HISS predicts that MgCu$_{3}$Ga$_{2}$ (P6$_{3}$/mmc) has a N(E) within ~0.4 eV of E$_{F}$ of 0.225 states/eV per atom.
rVV10 predicts that a 2D sheet of ordered W$_{0.4}$Mo$_{0.6}$S$_{0.4}$Se$_{1.6}$ (Cm) (1-layer) has a calculated smallest valence-to-conduction band gap at the same k-point of 1.442 eV.